Simulation summary

| compound | system | method | remark | Arrhenius activation energy for molecular desorption (400 °C) [eV] | decadic logarithm of the molecular desorption rate constant in s⁻¹ at 250 °C | decadic logarithm of the molecular desorption rate constant in s⁻¹ at 400 °C | decadic logarithm of the molecular desorption rate constant in s⁻¹ at 550 °C |
|---|---|---|---|---|---|---|---|
| methylated amorphous SiO2 (a model of SiOCH), with 2.8 Si-CH3 and 1.4 OH per nm² | MoO2Cl2 adsorbed on a full inhibitor layer of butylphosphonic acid (bound by BuPO3H2 + OH* → PC4H10O3* + H2O; 0.7 per nm²), 1.45 nm² cell | transition-state theory on ωB97M-V//r2SCAN+rVV10 | not checked against measurements; one patch of a glass that a learned potential made; the slab may have a lower form; with estimated vibrations | 0.78 | 9.8 | 11.5 | 12.5 |